Compound; Case; Theory; Remark; Adsorption energy (negative if bound) [eV]
N2 adsorbed on amorphous HfO2 with 6.7 F per nm²; coverage 0.84 per nm², intact; rev-vdW-DF2//r2SCAN+rVV10; "not checked against measurements; one small patch, and a learned potential made the glass; the surface is metastable, as it has a lower form"; -0.33